DFT results

We ran HSE06 with charge correction, and PBE+U band edges corrected to HSE06 on the silicon–silicon center in GaN and found that its defect level (VBM = 0) is 1.595 eV and its optical emission energy E$_{em}$ is 1.33 eV.
When a layer of Ga$_{20}$In$_{16}$N$_{36}$ 10 nm thick containing carbon impurities is calculated with VASP (PBE+U), the defect level (VBM = 0) is 0.8119 eV, the barrier to non-radiative electron capture is 0.380 eV, the log10 of the nonradiative SRH lifetime is -5.70 s and the η$_{int}$ at 1000 A/cm² is 47.1 %.